[r2SCAN+rVV10] CdTe, palladium at the cadmium position: distance from the Pd atom to its nearest neighbour, Te (charge +1) = 2.66 Å, displacement of the Pd atom from the lattice site (charge +1) = 0.08 Å, distance from the Pd atom to its nearest neighbour, Te (charge 0) = 2.66 Å, displacement of the Pd atom from the lattice site (charge 0) = 0.11 Å, distance from the Pd atom to its nearest neighbour, Te (charge -1) = 2.65 Å, displacement of the Pd atom from the lattice site (charge -1) = 0.02 Å